Relaxed structures from a DFT study of C on Si's site next to P on Si's site in SiC (F-43m); 3C polytype

They can include metastable forms, forms that only their symmetry keeps from distorting, and reference structures, such as a clean host or a free molecule. Many lattices were held, and may come from another functional. Learned potentials proposed many of the starting structures, and made any amorphous part.

A supercell with the defect (46 C, 1 P and 43 Si atoms, charge +1), relaxed in r2SCAN:
90
Lattice="6.535 6.535 -4.3567 -6.535 4.3567 -6.535 -6.535 4.3567 6.535" pbc="T T T"
C -0.969 9.924 -9.914
Si 0.01 8.769 -8.737
Si -2.152 10.914 -8.744
C -1.081 7.651 -7.654
C -3.251 9.822 -7.637
C 1.09 9.801 -7.612
Si -4.395 6.504 -6.551
C -6.529 4.354 -6.509
Si -2.19 8.713 -6.546
Si 2.184 8.707 -6.524
Si -4.371 10.902 -6.546
Si -0.009 10.894 -6.527
C -5.568 5.326 -5.558
C -3.289 7.601 -5.459
C -5.442 9.804 -5.456
C -1.097 5.436 -5.449
C 1.078 7.625 -5.447
C -1.118 9.814 -5.446
C -3.333 12.049 -5.408
C -5.525 14.244 -5.307
Si -4.41 4.346 -4.382
Si -6.559 6.504 -4.386
Si -2.189 6.529 -4.366
Si 2.172 6.538 -4.355
Si -4.36 8.702 -4.367
Si -0.013 8.717 -4.356
Si -6.533 10.892 -4.376
Si 0.001 4.35 -4.347
Si -2.191 10.9 -4.336
P -4.39 13.107 -4.333
C -1.094 3.243 -3.254
C -3.289 5.427 -3.301
C -7.641 5.451 -3.251
C 1.083 5.453 -3.262
C -5.448 7.597 -3.296
C -1.1 7.622 -3.273
C 3.26 7.628 -3.264
C -7.612 9.814 -3.27
C -3.272 9.799 -3.268
C 1.087 9.802 -3.27
C -5.404 12.02 -3.291
Si -2.187 4.343 -2.186
Si 2.18 4.369 -2.179
Si -4.361 6.523 -2.191
Si -0.01 6.543 -2.175
Si -8.719 6.562 -2.177
Si -6.528 8.705 -2.196
Si -2.177 8.708 -2.176
Si 2.174 8.72 -2.177
Si -8.706 10.908 -2.187
Si -4.327 10.887 -2.162
C -3.242 3.238 -1.085
C 1.089 3.273 -1.094
C -5.44 5.436 -1.089
C -1.1 5.446 -1.097
C -7.618 7.625 -1.091
C -3.273 7.62 -1.097
C 1.082 7.649 -1.072
C -9.795 9.811 -1.094
C -5.447 9.807 -1.105
C -1.08 9.804 -1.084
C -3.241 11.974 -1.059
C -0.958 0.961 -0.966
Si -2.142 2.139 0.018
Si -4.344 4.344 0.003
Si -0.009 4.354 -0.006
Si -6.525 6.532 0.001
Si -2.184 6.534 -0.004
Si -8.708 8.718 -0.019
Si -4.355 8.714 -0.003
Si -0.016 8.73 0.027
Si -6.537 10.898 -0.013
Si -2.137 10.873 0.044
C -1.097 3.27 1.096
C -7.623 5.446 1.09
C -3.267 5.449 1.092
C -9.837 7.588 1.061
C -5.445 7.627 1.091
C -1.091 7.626 1.088
C -3.272 9.804 1.089
Si -6.526 4.357 2.18
Si -2.183 4.366 2.182
Si -8.705 6.512 2.192
Si -4.343 6.55 2.18
Si -2.146 8.753 2.166
C -3.288 3.278 3.287
C -5.438 5.449 3.272
C -3.243 7.657 3.268
Si -4.368 4.38 4.382
Si -6.52 6.5 4.393

A supercell with the defect (46 C, 1 P and 43 Si atoms, charge +1), relaxed in HSE06:
90
Lattice="6.535 6.535 -4.3567 -6.535 4.3567 -6.535 -6.535 4.3567 6.535" pbc="T T T"
C -0.962 9.93 -9.921
Si 0.01 8.77 -8.739
Si -2.149 10.913 -8.746
C -1.08 7.652 -7.655
C -3.249 9.823 -7.638
C 1.09 9.8 -7.612
Si -4.397 6.503 -6.551
C -6.527 4.351 -6.51
Si -2.191 8.712 -6.546
Si 2.184 8.707 -6.523
Si -4.371 10.903 -6.547
Si -0.009 10.893 -6.527
C -5.574 5.319 -5.565
C -3.29 7.6 -5.459
C -5.442 9.804 -5.456
C -1.097 5.436 -5.448
C 1.078 7.625 -5.448
C -1.119 9.814 -5.446
C -3.336 12.052 -5.407
C -5.532 14.251 -5.299
Si -4.412 4.346 -4.384
Si -6.559 6.502 -4.388
Si -2.189 6.528 -4.366
Si 2.172 6.538 -4.355
Si -4.36 8.701 -4.367
Si -0.013 8.717 -4.357
Si -6.532 10.893 -4.376
Si 0.001 4.35 -4.346
Si -2.193 10.902 -4.337
P -4.393 13.11 -4.333
C -1.094 3.242 -3.253
C -3.29 5.426 -3.303
C -7.641 5.45 -3.251
C 1.083 5.454 -3.261
C -5.448 7.595 -3.297
C -1.1 7.622 -3.273
C 3.261 7.628 -3.264
C -7.612 9.814 -3.27
C -3.272 9.799 -3.268
C 1.086 9.802 -3.27
C -5.403 12.022 -3.292
Si -2.187 4.343 -2.186
Si 2.18 4.369 -2.178
Si -4.36 6.522 -2.191
Si -0.011 6.544 -2.175
Si -8.72 6.561 -2.176
Si -6.528 8.705 -2.196
Si -2.177 8.709 -2.176
Si 2.174 8.72 -2.177
Si -8.706 10.908 -2.187
Si -4.327 10.887 -2.162
C -3.24 3.237 -1.085
C 1.089 3.273 -1.093
C -5.439 5.435 -1.088
C -1.101 5.446 -1.097
C -7.618 7.624 -1.091
C -3.273 7.62 -1.097
C 1.082 7.65 -1.071
C -9.795 9.811 -1.094
C -5.447 9.807 -1.105
C -1.08 9.804 -1.084
C -3.24 11.974 -1.059
C -0.951 0.953 -0.96
Si -2.139 2.137 0.017
Si -4.343 4.343 0.003
Si -0.009 4.355 -0.006
Si -6.524 6.532 0.001
Si -2.184 6.534 -0.004
Si -8.708 8.717 -0.018
Si -4.356 8.714 -0.003
Si -0.015 8.732 0.029
Si -6.537 10.898 -0.013
Si -2.135 10.874 0.046
C -1.097 3.27 1.096
C -7.623 5.446 1.089
C -3.267 5.449 1.092
C -9.838 7.587 1.06
C -5.445 7.627 1.092
C -1.091 7.626 1.089
C -3.271 9.804 1.089
Si -6.526 4.357 2.179
Si -2.183 4.365 2.183
Si -8.706 6.513 2.191
Si -4.342 6.55 2.18
Si -2.144 8.755 2.167
C -3.289 3.278 3.288
C -5.438 5.449 3.272
C -3.242 7.659 3.268
Si -4.37 4.38 4.384
Si -6.52 6.498 4.394

A supercell with the defect (46 C, 1 P and 43 Si atoms, charge +1), relaxed in PBEsol:
90
Lattice="6.535 6.535 -4.3567 -6.535 4.3567 -6.535 -6.535 4.3567 6.535" pbc="T T T"
C -0.957 9.935 -9.926
Si 0.009 8.771 -8.74
Si -2.147 10.911 -8.748
C -1.08 7.652 -7.656
C -3.248 9.823 -7.639
C 1.091 9.8 -7.611
C -6.526 4.351 -6.512
Si -4.398 6.501 -6.549
Si -2.191 8.711 -6.546
Si 2.184 8.707 -6.523
Si -4.369 10.904 -6.547
Si -0.009 10.893 -6.527
C -5.578 5.314 -5.57
C -3.291 7.599 -5.46
C -5.441 9.804 -5.457
C -1.097 5.435 -5.448
C 1.076 7.625 -5.448
C -1.121 9.814 -5.446
C -3.339 12.054 -5.407
C -5.536 14.255 -5.293
Si -4.413 4.347 -4.386
Si -6.557 6.5 -4.389
Si -2.188 6.529 -4.366
Si 2.171 6.538 -4.355
Si -4.36 8.701 -4.367
Si -0.015 8.718 -4.357
Si -6.531 10.893 -4.375
Si 0.001 4.349 -4.345
Si -2.195 10.903 -4.338
P -4.394 13.111 -4.334
C -1.094 3.241 -3.252
C -7.641 5.45 -3.251
C -3.29 5.426 -3.304
C 1.083 5.454 -3.26
C -5.448 7.593 -3.299
C -1.101 7.623 -3.273
C 3.261 7.628 -3.264
C -7.611 9.814 -3.27
C -3.273 9.799 -3.269
C 1.086 9.802 -3.271
C -5.402 12.021 -3.291
Si -2.188 4.344 -2.186
Si 2.18 4.37 -2.178
Si -4.36 6.522 -2.191
Si -0.011 6.546 -2.174
Si -8.72 6.56 -2.176
Si -6.528 8.703 -2.198
Si -2.177 8.71 -2.176
Si 2.174 8.72 -2.177
Si -8.706 10.907 -2.187
Si -4.327 10.888 -2.162
C -3.238 3.235 -1.084
C 1.088 3.274 -1.093
C -5.438 5.434 -1.088
C -1.101 5.446 -1.097
C -7.617 7.624 -1.091
C -3.273 7.62 -1.097
C 1.082 7.652 -1.071
C -9.795 9.811 -1.094
C -5.448 9.806 -1.106
C -1.08 9.805 -1.084
C -3.239 11.974 -1.057
C -0.945 0.948 -0.955
Si -2.137 2.135 0.016
Si -4.342 4.342 0.003
Si -0.01 4.355 -0.006
Si -6.524 6.532 0.001
Si -2.184 6.535 -0.004
Si -8.708 8.716 -0.018
Si -4.356 8.715 -0.003
Si -0.014 8.735 0.031
Si -6.538 10.897 -0.014
Si -2.134 10.876 0.048
C -1.097 3.27 1.096
C -7.623 5.447 1.089
C -3.267 5.449 1.092
C -9.838 7.587 1.06
C -5.445 7.628 1.092
C -1.091 7.626 1.089
C -3.272 9.805 1.089
Si -6.526 4.358 2.179
Si -2.184 4.365 2.183
Si -8.706 6.513 2.191
Si -4.341 6.551 2.181
Si -2.143 8.757 2.168
C -3.29 3.278 3.289
C -5.438 5.45 3.272
C -3.241 7.66 3.268
Si -4.372 4.378 4.386
Si -6.522 6.497 4.396

A supercell with the defect (46 C, 1 P and 43 Si atoms, charge +1), relaxed in RPBE:
90
Lattice="6.535 6.535 -4.3567 -6.535 4.3567 -6.535 -6.535 4.3567 6.535" pbc="T T T"
C -0.962 9.93 -9.922
Si 0.008 8.769 -8.738
Si -2.149 10.911 -8.747
C -1.081 7.651 -7.655
C -3.249 9.822 -7.638
C 1.091 9.8 -7.611
C -6.528 4.352 -6.511
Si -4.397 6.502 -6.549
Si -2.191 8.711 -6.546
Si 2.184 8.707 -6.523
Si -4.369 10.902 -6.547
Si -0.008 10.893 -6.527
C -5.574 5.319 -5.565
C -3.29 7.6 -5.46
C -5.441 9.804 -5.456
C -1.097 5.436 -5.448
C 1.077 7.625 -5.448
C -1.12 9.814 -5.446
C -3.334 12.05 -5.409
C -5.533 14.252 -5.301
Si -4.411 4.348 -4.384
Si -6.557 6.501 -4.388
Si -2.188 6.529 -4.366
Si 2.171 6.538 -4.355
Si -4.36 8.702 -4.367
Si -0.014 8.718 -4.357
Si -6.532 10.892 -4.375
Si 0.001 4.35 -4.345
Si -2.193 10.902 -4.338
P -4.393 13.11 -4.335
C -1.093 3.242 -3.253
C -7.641 5.449 -3.251
C -3.289 5.426 -3.302
C 1.083 5.454 -3.26
C -5.448 7.594 -3.298
C -1.1 7.622 -3.273
C 3.261 7.628 -3.264
C -7.612 9.814 -3.27
C -3.273 9.799 -3.269
C 1.086 9.802 -3.271
C -5.405 12.019 -3.29
Si -2.188 4.344 -2.186
Si 2.18 4.369 -2.178
Si -4.36 6.522 -2.191
Si -0.011 6.545 -2.174
Si -8.719 6.56 -2.177
Si -6.528 8.703 -2.197
Si -2.177 8.71 -2.176
Si 2.174 8.72 -2.177
Si -8.706 10.907 -2.187
Si -4.328 10.887 -2.162
C -3.24 3.237 -1.084
C 1.088 3.274 -1.093
C -5.438 5.434 -1.088
C -1.101 5.446 -1.097
C -7.617 7.624 -1.091
C -3.273 7.62 -1.097
C 1.082 7.651 -1.072
C -9.795 9.811 -1.093
C -5.448 9.806 -1.105
C -1.08 9.805 -1.084
C -3.24 11.974 -1.058
C -0.951 0.954 -0.96
Si -2.139 2.137 0.015
Si -4.342 4.343 0.003
Si -0.01 4.355 -0.006
Si -6.524 6.532 0.001
Si -2.184 6.535 -0.004
Si -8.708 8.717 -0.018
Si -4.356 8.715 -0.003
Si -0.014 8.733 0.029
Si -6.538 10.897 -0.013
Si -2.135 10.876 0.046
C -1.097 3.27 1.096
C -7.623 5.447 1.089
C -3.267 5.449 1.092
C -9.835 7.589 1.062
C -5.445 7.627 1.092
C -1.091 7.626 1.089
C -3.272 9.805 1.089
Si -6.526 4.358 2.179
Si -2.183 4.365 2.183
Si -8.706 6.513 2.191
Si -4.342 6.551 2.181
Si -2.144 8.756 2.169
C -3.289 3.278 3.288
C -5.438 5.45 3.272
C -3.242 7.659 3.268
Si -4.371 4.378 4.384
Si -6.523 6.498 4.394
